DFT results

Crystal; Symmetry; Case; Theory; Remark; Result
dissociation of adsorbed N2H4 into adsorbed NH2NH and H on Ir(100); -; -; RPBE//rev-vdW-DF2; -; "forward activation barrier from the adsorbed reactant 0.70 eV; transition-state level on the energy profile, with the gas-phase reactant as zero -0.33 eV"
AlClI2 adsorbed on Al-terminated NiAl(100); -; -; rev-vdW-DF2; some starts fell apart, so it may be short-lived; "d_min(Al_ads-Al_surf) 2.54 Å; d_min(I–Al), adsorbate I to surface Al 2.73 Å; intra-adsorbate Al–Cl bond length 2.13 Å; intra-adsorbate Al–I bond length 2.77 Å"
MgO; Fm-3m; Sc on Mg's site next to a vacancy of Mg, charge +1, spin 1, about C2v symmetry, nucleus: O with 6 Mg at 2.08 to 2.14 Å, 2.94 Å from the atom with the most spin, mean of 4 alike; DD-PBE0 on HSE06 geometries; HSE06, which gave the structure, may spread the hole too far; "¹⁷O A_iso -1.26 MHz; anisotropic part b of the ¹⁷O hyperfine interaction (A∥ = a_iso + 2b) -2.21 MHz; C_Q(¹⁷O) -0.68 MHz; net unpaired spin inside the atomic Voronoi polyhedron 0.023 electrons"
pristine β-Si3N4(0001); -; "Cl atom (bonded to Si, and to Si of the surface; Cl-Si 2.48 Å, Cl-surface Si 2.08 Å) of intact adsorbed Si2Cl6, coverage 0.67 per nm²"; r2SCAN+rVV10; "the surface is metastable, as it has a lower form; partly dissociated, with a bond stretched by over 18%; at best metastable, as a reacted form is lower"; height above the topmost non-hydrogen atom of the adsorbate-free surface 1.5 Å
amorphous In-Ga-Zn oxide (In:Ga:Zn = 3:2:1); -; "Ga atom (bonded to 4 O; 2.38 Å from the defect) at interstitial H (charge -1; as H on metal; nearest metals Ga at 1.7 Å, Zn at 1.7 Å, Ga at 2.4 Å, In at 2.9 Å and In at 2.9 Å)"; r2SCAN; "such values missed their lab check; a learned potential made the glass; usually not the lowest form at this charge"; "⁷¹Ga NMR quadrupolar coupling parameter C_Q 19.4 MHz; EFG asymmetry parameter η 0.30"
vacant N site near the interface of SiO2 on both polar faces of GaN; -; 0.7 Å into the GaN from interface 2, the N face, (000-1), of GaN against SiO2, at a site bonded to 3 Ga + 1 Si; r2SCAN; "one site in one model; shallow levels aren't counted; the defect moves or rebonds away from this site; includes a wider rearrangement of the stack"; "charge state with minimum formation energy at the GaN VBM 3 e; stable charge state at the CBM of GaN 1 e"
SiO2 on Si0.75Ge0.25(110) pseudomorphic to Si; -; "added P atom (bonded to 2 O at 1.61 to 1.62 Å and 1 Si at 2.34 Å; 1.5 Å into the amorphous SiO2 from the interface) at a Si dangling bond (backed by two O and one Si) with P in place of the Si (charge 0; 1.5 Å into the amorphous SiO2 from the interface) in a stack"; HSE06; one small model of the interface; q_IAO(P) in the ground state 0.93 e
F-terminated bixbyite In2O3(111) (3.4 F nm⁻²); -; reaction In* + 3 F* + Htfac(g) → In vacancy + InF2(tfac)(g) + HF(g) (tfac = trifluoroacetylacetonate) at a top In atom (originally bonded to 3 O and 3 F), 1.78 nm² cell; RPBE//r2SCAN+rVV10; r2SCAN+rVV10 missed its lab check on which materials etch; overall reaction energy per atom removed 3.37 eV